a-Al2O3 with OH coverage of 7.2 nm⁻², O atom (in CH3O3S; bonded to S; accepting an H bond from O; one of 2 alike) of reacted MeSO3H (split into CH3O3S (on Al) and H (on O)), coverage 0.90 × 10¹⁴ cm⁻² by r2SCAN+rVV10 (remark: one small patch, and a learned potential made the glass; the surface is metastable, as it has a lower form; other products may be lower) => r(O-S) 1.45 Å, acceptor···H separation in the H bond accepted from O–H 1.78 Å, vertical position with respect to the top non-H surface atom prior to adsorption 0.5 Å